GGA-PBEsol run on KInC2O6 (R-3), +1.6% biaxial strain in the (0001) plane finished: elastic strain energy = 2.334 meV atom⁻¹, average in-plane normal stress (+ tensile, − compressive) = 1.778 GPa
MACE-MPA-0 (machine-learned potential) run on MgZn5S2Se4 (Cm) finished: lowest optical phonon frequency at Γ (imaginary shown as negative) = 48.95 1/cm
HSEsol run on Ti6Mo2Cu3Ni (I4mm) finished: atomic volume = 14.3 Å³ per atom
PET-MAD-S 1.6+D3(BJ) (machine-learned potential) run on ZnN6 (P21/c), +2% biaxial strain in the (001) plane (remark: without LO-TO splitting) finished: ω_max(Γ) = 2246 1/cm
SCAN+rVV10 run on AlBN2 (Cm), +0.5% biaxial strain in the (010) plane finished: atomic volume = 8.7 Å³ per atom
PET-OMat-S (machine-learned potential) run on TaSi4GeC4 (Cm) (remark: without LO-TO splitting) finished: ω_max(Γ) = 766 1/cm
HSE run on In3Ga2N5 (R3m) finished: ΔEf = -0.09 eV per atom
rVV10 run on Hf2PtS5Se (P3m1), -1% uniaxial strain along [1-100] finished: lowest optical phonon frequency at Γ (imaginary shown as negative) = 21.15 1/cm
HSE run on Al5PAsSb3 (Imm2) finished: calculated band-gap energy = 1.60 eV
GGA-PBEsol run on PtIn4 (Pm-3m) finished: atomic volume = 27.2 Å³ per atom
HISS run on Cu2Sc2SeSTe2 (C2) finished: conduction-band effective mass = 0.46 m0
HSE run on BaSrLa2Zn4Si4 (C2/m) finished: mean density of states in a window of roughly ±0.4 eV centred on EF = 0.352 states/eV per atom, highest Γ-point phonon frequency of the simulation cell = 312.9 1/cm
r²SCAN run on Cs2K3ClI4 (Immm) finished: atomic volume = 47.9 Å³ per atom
HSE run on TaCu5Al4 (P4/mmm) finished: atomic volume = 13.5 Å³ per atom
LDA run on Al4N3As (P3m1), at 3 GPa finished: mean density of states in a window of roughly ±0.2 eV centred on EF = 0.137 states/eV per atom
LDA run on TiTaNb2 (Pmmm), on the lattice of TiTaW2 finished: mean density of states in a window of roughly ±0.2 eV centred on EF = 1.437 states/eV per atom, mean carrier speed at the Fermi energy = 4.523 10⁵ m/s
LAK run on RbK2H2F (I4/mmm), +1.5% biaxial strain in the (001) plane finished: atomic volume = 22.5 Å³ per atom
r²SCAN run on LiSn2I5 (C2), -1% uniaxial strain along [100] finished: atomic volume = 40.0 Å³ per atom
r²SCAN run on KYIn2Br6 (R3) finished: lattice constant a = 8.141 Å, unit cell dimension c = 19.86 Å, volumetric mass density = 3.658 g cm⁻³, mean nearest-neighbor separation = 2.937 Å
MEAM (force field) run on VNi5 (C2/m) (remark: without LO-TO splitting) finished: ω_max(Γ) = 443 1/cm
PET-OMat-S+D3(BJ) (machine-learned potential) run on Cd3S2Te (P3m1) finished: atomic volume = 28.1 Å³ per atom
r²SCAN run on KRb3Tl2I6 (C2) finished: atomic volume = 47.3 Å³ per atom
LDA run on Sr2Ag (Pnnm), at 1 GPa finished: mean density of states in a window of roughly ±0.2 eV centred on EF = 0.677 states/eV per atom
r²SCAN run on TiRu2Al3 (P4/mmm), on the lattice of TiCo2Al3 finished: phonon-limited basal-plane resistivity at room temperature = 11.76 μΩ·cm, e-ph resistivity at room temperature (I ∥ c) = 22.63 μΩ·cm, electron-phonon coupling strength λ = 0.355, 300 K electron mean free path = 6.605 nm
GGA-PBEsol run on ScAg2Sb (P4/mmm) finished: atomic volume = 19.4 Å³ per atom
LDA run on Sr2SnAgN (P4/mmm) finished: mean density of states in a window of roughly ±0.2 eV centred on EF = 0.508 states/eV per atom
GGA-PBEsol run on lanthanum fluoride sulfide (P-6m2) finished: Voigt–Reuss–Hill shear modulus = 43.95 GPa, VRH Young's modulus = 114.4 GPa, elastic stiffness c11 = 191.8 GPa, elastic stiffness c12 = 111.9 GPa, elastic stiffness c13 = 33.78 GPa
r²SCAN+SOC run on Ba2Er2O5 (C2/m) finished: net magnetic moment μ = 0.66 μB/atom
r²SCAN run on BaZn2InSn (I-4m2) finished: mean density of states in a window of roughly ±0.2 eV centred on EF = 0.354 states/eV per atom, free-carrier plasma energy averaged over all directions = 4.956 eV, free-carrier plasma energy in the ab plane = 5.638 eV, Drude plasma frequency for light polarized along c = 3.179 eV, direction-averaged ρλ = 17.09 10⁻¹⁶ Ω m², product of resistivity and electron mean free path in the ab plane = 13.82 10⁻¹⁶ Ω m²
PBEsol+SOC run on gadolinium orthogallate (R-3c), on the lattice of GdAlO3 finished: largest local magnetic moment (spin contribution) = 6.742 μ_B, largest single-atom μ_orb (magnitude) = 0.015 μ_B
PET-OMAD-S (machine-learned potential) run on BeCu2SiTe4 (I-42m) finished: lowest optical phonon frequency at Γ (imaginary shown as negative) = 68.77 1/cm
PET-OMAD-S (machine-learned potential) run on Sn2Si2CGe3 (Cm) finished: atomic volume = 21.3 Å³ per atom